Simulation summary

* CuLuO3 (space group Pnma): r²SCAN electron effective mass along b 0.96 m_0, electron effective mass along [001] 1.4 m_0, effective mass of electrons along the crystallographic a axis 3.1 m_0
* Cs3HSe2O8 (space group C2/c): r²SCAN n(O 2p) per atom summed over filled states 4.9, occupied O 2p band center relative to the valence band maximum -1.69 eV
* PtNi2Co2 (space group C2/m): r²SCAN d ln μ/d ln V of the magnetic moment μ 0.48, bulk modulus of elasticity 215 GPa
* Ga4IrCa (space group Cmcm): r²SCAN L* 83, CIE 1976 a* coordinate 0.00, color parameter b* 4, chroma (C*ab) 4